First-principles data

Q: What does DD-PBE0 on HSE06 geometries give for a tungsten substitutional on hafnium adjacent to an aluminum substitutional on hafnium in HZO (HfZrO4) (space group Pc) (polar orthorhombic phase, Hf and Zr in alternate (001) planes, charge -1, spin 1, about C1 symmetry, nucleus: Zr with 7 O at 2.09 to 2.29 Å, 3.38 Å from the atom with the most spin) (remark: hardly checked against measurements for such a metal; the isotropic part is numerically unsure by about 3 MHz; the isotropic part lacks core polarization)?
A: The ⁹¹Zr isotropic hyperfine coupling constant is -6.52 MHz.

Q: What does r²SCAN on HSE06 geometries give for an oxygen vacancy adjacent to a chlorine substitutional on oxygen in monoclinic zirconium oxide (charge +2, spin 1/2, on the O site with 3 Zr at a mean 2.09 Å and the O site with 3 Zr at a mean 2.09 Å, about C1 symmetry, nucleus: Zr with 6 O at 2.05 to 2.27 Å, with the most spin) (remark: hardly checked against measurements for such a metal; much of the isotropic part may be the PAW potential's error; the isotropic part is numerically unsure by about 3 MHz; the orbital term is left out, and may be large; the isotropic part lacks core polarization; in a test radical the isotropic part was over 25% off the all-electron value)?
A: The ⁹¹Zr isotropic hyperfine coupling constant is -31.1 MHz.